{"compound": "L12 Pt3Ag", "space_group": "Pm-3m", "method": "PBE", "bulk modulus [GPa]": 196}
{"compound": "K2CuPCl6", "space_group": "Fm-3m", "method": "SevenNet-l3i5 (machine-learned potential)", "bulk modulus [GPa]": 31}
{"compound": "scandium lutetium oxide (ScLuO3)", "space_group": "C2/m", "method": "MACE-MPA-0+D3(BJ) (machine-learned potential)", "bulk modulus [GPa]": 149}
{"compound": "TaW5N6", "space_group": "Pm", "method": "PET-OMat-S (machine-learned potential)", "bulk modulus [GPa]": 358}
{"compound": "zirconium boride (ZrB2)", "space_group": "P6/mmm", "system": "keeping the TaB2 lattice", "method": "PET-OMat-S (machine-learned potential)", "bulk modulus [GPa]": 353, "experiment": "unstrained ZrB2 (AlB2 type, P6/mmm): bulk modulus 215 GPa"}
{"compound": "Mo-Fe-Al compound Mo3Fe3Al2", "space_group": "R-3m", "method": "MACE-MPA-0 (machine-learned potential)", "bulk modulus [GPa]": 184}
{"compound": "ZnHgSTe", "space_group": "R3m", "method": "PET-OMAD-S (machine-learned potential)", "bulk modulus [GPa]": 53}
{"compound": "Ag2CuSn", "space_group": "Pm", "method": "MACE-MPA-0 (machine-learned potential)", "bulk modulus [GPa]": 74}